DFT results

With r²SCAN on HSE06 geometries, we obtain for a Cl_O-Mg_Zr pair in monoclinic ZrO₂ (No. 14) (charge 0, spin 1/2, on the O site with 3 Zr at a mean 2.09 Å, about C1 symmetry, nucleus: Zr with 7 O at 2.05 to 2.33 Å, 2.15 Å from the atom with the most spin) (remark: this charge is never the stable one; the isotropic part lacks core polarization; in a test radical the isotropic part was over 25% off the all-electron value) a ⁹¹Zr dipolar hyperfine term T (A∥ = a_iso + 2T) of 0.44 MHz.